Calculated properties

Formula & Theory & Remark & Result \\
\hline
monoclinic YTaO$_{4}$ (11$\bar{1}$)/wurtzite-stannite Cu$_{2}$MgSiS$_{4}$ (010) junction & r²SCAN+rVV10 & - & work of separation 0.70 J/m2; shortest interatomic distance across the interface 2.09 Å; interface dipole -0.98 eV \\
rutile-type GeO$_{2}$ (110)–Ni (001) interface & r²SCAN+rVV10 & this method failed a lab check: a work of adhesion's change between two substrates & work of separation 1.89 J/m2; W$_{adh}$ (upper limit 2 × metal surface energy) 1.89 J/m2; Young–Dupré contact angle 111 degrees \\
C2/m Ni3Sn4(20-1) on P-62m Yb3Si5(10-10) & r²SCAN+rVV10 & - & work of separation 2.28 J/m2; shortest interatomic distance across the interface 2.24 Å \\
rhombohedral InSe (0001)/tetragonal CuInSe$_{2}$ (101) junction & r²SCAN+rVV10 & - & work of separation 0.19 J/m2; shortest interatomic distance across the interface 3.43 Å; interface dipole 0.00 eV \\